Computed values

compound, symmetry, system, method, thermopower at 300 K for a doping level of 1e+18 cm⁻³ [μV K⁻¹], thermopower at 300 K for a doping level of 1e+19 cm⁻³ [μV K⁻¹], thermopower at 300 K for a doping level of 1e+20 cm⁻³ [μV K⁻¹], thermopower at 300 K for a doping level of 1e+21 cm⁻³ [μV K⁻¹]
ErAgGe, P-62m, holes, HSE06, -19, -19, -14, 25